Calculated properties

We ran r²SCAN on orthorhombic Zn₈N₄H₃F in C222 (remark: doubtful: the cell and its end members may not have kept one structure) and found that its energy of mixing from Zn2NF and Zn2NH in the I41/amd structure is -8.424 meV/atom.
When monoclinic MgCd₂ZnTeS₃ in Cm is calculated with SCAN+rVV10, the mean electron effective mass is 0.18 m_e.
When the (100) surface of Al2BP2As in I-4m2 (9.1 Å film) is calculated with r²SCAN+D4+SOC, the surface energy is 0.99 J/m2.
We ran PBEsol on orthorhombic Sn₂SbSe₄ (100) in Fdd2 (t_film = 3.5 Å) (remark: doubtful) and found that its work function is 5.09 eV.
We ran r²SCAN on hexagonal Y₃Au₂Ag₃ intermetallic in P-62m and found that its formation energy is -0.59 eV/atom.
When Zn_Cd⁰ (site 1 of 3) in monoclinic magnesium cadmium zinc telluride MgCd₃ZnTe₅ in Cm (30-atom supercell, elemental reference states) is calculated with r²SCAN (remark: doubtful), the formation energy is 0.01 eV.
When the (110) surface of NiAu3 in P4/mmm (10.2 Å film) is calculated with PBEsol, the work function is 5.27 eV.
When monoclinic Y₆N₅F (010) in C2/m (t_film = 15.5 Å) is calculated with AM05, the density of states within about 0.2 eV of the Fermi level is 0.241 states/eV per atom.
We ran PBEsol+DMFT on ReB2-type ruthenium diboride (10-10) in P6₃/mmc (t_film = 10.0 Å) and found that its largest lasting moment of a d shell in the paramagnet is 0.157 μB, its largest instantaneous moment of a d shell is 1.526 μB and its mass enhancement of the quasiparticles is 1.140.
When tetragonal Ag₈Sn intermetallic in I4/mmm is calculated with PET-OMAD-S (machine-learned potential), the volume is 17.3 Å³/atom.
We ran r²SCAN on Pb_In in tetragonal InSn₃ intermetallic in I4/mmm (1 of 8 replaced) and found that its lattice constant a is 4.981 Å, its lattice constant c is 8.769 Å, its mean distance from the doped site to its 12 nearest neighbours is 3.442 Å and its change in volume per atom is 0.653 %.
When Cl_S (site 4 of 6) in monoclinic ScSb₃S₆ in P2₁/m (1 of 24 replaced) is calculated with HSE06+D3(BJ) (remark: doubtful: it includes the strain energy of another functional's geometry), the substitution energy is 0.53 eV.
When the (010) surface of Cd3Zn2SeTe4 in Imm2 (6.6 Å film) is calculated with HSE06, the theoretical band gap is 1.97 eV.
We ran PET-OMat-S (machine-learned potential) on orthorhombic iron gallium germanide Fe₁₂Ga₃Ge in Imm2 and found that its transverse speed of sound in a polycrystal is 2.732 km/s and its elastic Debye temperature is 394.6 K.
We ran TASK on Ca_Ba (16-fold site) in hexagonal Ba₅Al₆ intermetallic in P-6m2 (1 of 15 replaced) and found that its density of states within about 0.4 eV of the Fermi level is 0.590 states/eV per atom.
When Cu_Zn in cubic beryllium zinc selenide Be₃ZnSe₄ in P-43m (1 of 8 replaced) is calculated with LDA (remark: doubtful), the net spin moment of the cell is 0.080 μB and the largest spin moment on one atom is 0.025 μB.
We ran HSE06 on N substituting for S in Ba2Se3S in P1 (25% N) and found that its theoretical widest gap near the Fermi level is 1.489 eV, its theoretical gap between filled and empty levels is 1.489 eV, its net spin moment of the cell is 1 μB and its largest spin moment on one atom is 0.572 μB.
When orthorhombic Al₈N₂P₄SbAs in Amm2 is calculated with PBEsol, the formation energy is -0.54 eV/atom.
When a two-dimensional structure of monoclinic ordered Hf₀.₂₅Zr₀.₇₅S₂ in P2/m (1L) is calculated with r²SCAN+D3(BJ), the cleavage energy is 0.34 J/m2.
We ran HSE06 on a (001) film of MgTaGe (about 14 Å thick (on the ordered crystal's own axes)) and found that its density of states within about 0.2 eV of the Fermi level is 0.467 states/eV per atom.
When hexagonal Y₂CSe in P6₃/mmc is calculated with TM, the theoretical gap between filled and empty levels is 0.000 eV.
We ran PBEsol on v_Zn⁰ (site 3 of 6) in monoclinic Zn₆SSe₂Te₃ in Pm (24-atom supercell) (remark: doubtful: the moment doesn't fit the electron count, so bands are partly filled on this k-mesh) and found that its theoretical widest gap near the Fermi level is 0.778 eV and its theoretical gap between filled and empty levels is 0.000 eV.
We ran r²SCAN on cubic UPt₅ intermetallic in F-43m (remark: doubtful: the cell isn't fully relaxed) and found that its density of states within about 0.4 eV of the Fermi level is 1.325 states/eV per atom, its spin polarisation near the Fermi level is 70.52 % and its largest spin moment on one atom is 1.363 μB.
We ran r²SCAN on double perovskite Ba₂CaReO₆ (100) in I4/m (t_film = 8.8 Å) and found that its mean distance to the nearest neighbour is 2.116 Å, its distance between the film's outermost nuclei is 8.298 Å and its shortest distance between two atoms is 1.786 Å.